Simulation summary

## MnSn₂SbO₈ in No. 65, neutral vacant Sn site (VSn), 24-atom host supercell
HSE06 hybrid DFT results
density of states within about 0.4 eV of the Fermi level: 0.093 states/eV per atom
spin polarisation near the Fermi level: 63.94 %
net spin moment of the cell: 4 μB
largest spin moment on one atom: 2.798 μB

## Sc₆Ru₅Sn in No. 12, La on the Sc site (LaSc) (9-fold site), substituted fraction x = 1/12
HISS results
density of states within about 0.4 eV of the Fermi level: 0.298 states/eV per atom

## La4Zr3ScBi2Sb2 in C2
HSE06 hybrid DFT results
density of states within about 0.4 eV of the Fermi level: 1.025 states/eV per atom

## Y₆C₂PS₃ in No. 12, N on the C site (NC), substituted fraction x = 1/6
DFT (PBEsol) results
density of states within about 0.4 eV of the Fermi level: 0.200 states/eV per atom

## TaAu₄ in No. 139, Nb on the Ta site (NbTa), substituted fraction x = 1/5
r²SCAN+D3(BJ) results
density of states within about 0.4 eV of the Fermi level: 0.429 states/eV per atom

## VIr3 in Pm-3m, Ti substituting for Ir, 1 in 24
DFT (PBEsol) results
density of states within about 0.4 eV of the Fermi level: 0.692 states/eV per atom

## La₅Ni₂Al in No. 69, Cu on the Ni site (CuNi), substituted fraction x = 1/8
DFT (PBEsol) results
density of states within about 0.4 eV of the Fermi level: 1.150 states/eV per atom

## Y₂Co₁₂P₇ in No. 174, S on the P site (SP) (site 1 of 3), substituted fraction x = 1/14
DFT (PBEsol) results
density of states within about 0.4 eV of the Fermi level: 0.713 states/eV per atom
spin polarisation near the Fermi level: -5.18 %
net spin moment of the cell: 8.846 μB
largest spin moment on one atom: 0.652 μB

## Ti₂Mo₃Si₄ in No. 14, As on the Si site (AsSi) (next to 4 Mo, 1 Si and 4 Ti), substituted fraction x = 1/16
HSE06 hybrid DFT results
density of states within about 0.4 eV of the Fermi level: 0.501 states/eV per atom

## Hf5Ti3C8 in Cm, Cl substituting for C (site 4 of 8), 1 in 24
r2SCAN meta-GGA results
density of states within about 0.4 eV of the Fermi level: 0.160 states/eV per atom

## LaNiGa in No. 194, neutral vacant Ga site (VGa), 24-atom host supercell
HSE06 hybrid DFT results
density of states within about 0.4 eV of the Fermi level: 0.739 states/eV per atom

## Chevrel phase CaMo₆S₈
r²SCAN+SOC results
density of states within about 0.4 eV of the Fermi level: 0.512 states/eV per atom

## Ca₂Ir₃PtSi₄ in No. 21, Al on the Si site (AlSi) (site 2 of 3), substituted fraction x = 1/12
SCAN+rVV10 results
density of states within about 0.4 eV of the Fermi level: 0.424 states/eV per atom

## Nb₃Si₂ in No. 127
r2SCAN meta-GGA results
density of states within about 0.4 eV of the Fermi level: 0.540 states/eV per atom

## LaYPd₆ in No. 123
r2SCAN meta-GGA results
density of states within about 0.4 eV of the Fermi level: 0.354 states/eV per atom

## HfTaS₂Se₂ in No. 164, Te on the Se site (TeSe), substituted fraction x = 1/8
HSE06+D3(BJ) results
density of states within about 0.4 eV of the Fermi level: 0.273 states/eV per atom

## vanadium dioxide(R), Cd on the vanadium site (Cd_V), substituted fraction x = 1/8
DFT-LDA results
density of states within about 0.4 eV of the Fermi level: 0.479 states/eV per atom
spin polarisation near the Fermi level: 54.26 %
net spin moment of the cell: 5.084 μB
largest spin moment on one atom: 1.414 μB

## Hf₃Ti₄N₇ in No. 166, Pb on the Hf site (PbHf) (site 2 of 2), 11.1% Pb doping
r2SCAN meta-GGA results
density of states within about 0.4 eV of the Fermi level: 0.354 states/eV per atom

## La₂Cr₂C₃ in No. 12
DFT-LDA results
density of states within about 0.4 eV of the Fermi level: 0.669 states/eV per atom

## Ge₂SnTe₄ in No. 2
r2SCAN meta-GGA results
density of states within about 0.4 eV of the Fermi level: 0.380 states/eV per atom

## PdAuBi₄ in No. 14
DFT (PBEsol) results
density of states within about 0.4 eV of the Fermi level: 0.465 states/eV per atom

## Ti₃Sn in No. 221, vanadium on the Sn site, substituted fraction x = 1/8
HSEsol results
density of states within about 0.4 eV of the Fermi level: 0.861 states/eV per atom

## Mg9Si5 in P63/m, Pb substituting for Si (site 3 of 3), 1 in 10
DFT (PBEsol) results
density of states within about 0.4 eV of the Fermi level: 0.154 states/eV per atom

## NaCl-type plutonium monophosphide, As on the P site (AsP), substituted fraction x = 1/16
r2SCAN meta-GGA results
remark: doubtful: the cell isn't fully relaxed
density of states within about 0.4 eV of the Fermi level: 1.188 states/eV per atom
spin polarisation near the Fermi level: 94.44 %
net spin moment of the cell: 79.8 μB
largest spin moment on one atom: 4.683 μB

## Hf₄Co₇Ge₃Si₃ in No. 160, neutral Co-on-Ge antisite defect (CoGe), 34-atom host supercell
r2SCAN meta-GGA results
remark: doubtful: the cells may be in different spin or electronic states, so their differences needn't come from the stated change
density of states within about 0.4 eV of the Fermi level: 0.273 states/eV per atom

## La5Pb3S in P63/mcm, neutral H interstitial, 36-atom cell
r²SCAN+rVV10+SOC results
density of states within about 0.4 eV of the Fermi level: 0.626 states/eV per atom

## Ba₂Zn₄Ga₃Ge in No. 21, Hg on the Ga site (HgGa) (5-fold site), substituted fraction x = 1/9
TM results
density of states within about 0.4 eV of the Fermi level: 0.453 states/eV per atom

## SrPd₆Si₄ in No. 187
HISS results
density of states within about 0.4 eV of the Fermi level: 0.286 states/eV per atom

## Ru2RhAl3 in P4/mmm, neutral Al vacancy (next to 8 Ru), 24-atom cell
r²SCAN+SOC results
density of states within about 0.4 eV of the Fermi level: 0.726 states/eV per atom

## Ca₂CoPt₃Si₄ in No. 115, neutral vacant Si site (VSi) (site 1 of 3), 30-atom host supercell
HISS results
remark: doubtful: the cells may be in different spin or electronic states, so their differences needn't come from the stated change
density of states within about 0.4 eV of the Fermi level: 0.351 states/eV per atom
spin polarisation near the Fermi level: 2.73 %
net spin moment of the cell: 5.281 μB
largest spin moment on one atom: 1.840 μB

## Zr₃RuRh₂ in No. 164
r²SCAN+D3(BJ)+SOC results
density of states within about 0.4 eV of the Fermi level: 0.839 states/eV per atom

## LiNb₄O₆ in No. 47, neutral vacant Nb site (VNb) (site 1 of 3), 33-atom host supercell
DFT (PBEsol) results
density of states within about 0.4 eV of the Fermi level: 0.282 states/eV per atom